crystal	space group	system	method	remark	work function φ [eV]
intermetallic ScPdIn2	Cmcm	(001) slab, film 7.3 angstroms in thickness	LDA	doubtful: the differences between the cells may be largely numerical noise or rounding	4.01
TiGe	-	(001) film, about 9 Å thick, with Hf for the outermost Ti	MS1	-	3.62
NaZrS2 (sodium zirconium sulfide)	R-3m	(11-20) slab, film 9.1 angstroms in thickness	r²SCAN	-	3.11
Nb	-	(111) film, about 11 Å thick, with Ti for the outermost Nb	GGA-PBEsol	-	3.90
BaSr2Au6	-	(10-10) film, about 7 Å thick ({11-20} on the underlying hexagonal axes), with Cu for the outermost Au	r²SCAN	-	3.14
intermetallic Ta3WMn2	-	(101)-oriented slab, approx. thickness: 12 Å, orientation: {310} (parent cubic basis), substitution: Cr for outermost Mn	HSE	doubtful: the result may owe much to the strain of another method's geometry	4.10
ordered Mg1.5Zn0.5Au	P4/mmm	(101) slab, film 9.4 angstroms in thickness	LDA	-	3.65
CrGe2 (chromium germanide)	Pnma	(001) slab, film 12.3 angstroms in thickness	r²SCAN	doubtful: this method may have relaxed the cell to another structure than the given one	4.01